DFT results

derived from AMSET without the carriers' screening of phonons (r²SCAN's bands fitted to HSE06's, with spin-orbit coupling), and from the phonons' Boltzmann equation (r²SCAN+rVV10) run on Sc2Se2Te (Immm) finished: maximum n-type thermoelectric figure of merit at 300 K using the computed κL = 0.05
derived from AMSET without the carriers' screening of phonons (r²SCAN's bands fitted to HSE06's, with spin-orbit coupling), and from the phonons' Boltzmann equation (r²SCAN) run on As4SiSnZn2 (I-4) finished: maximum n-type thermoelectric figure of merit at 300 K using the computed κL = 0.02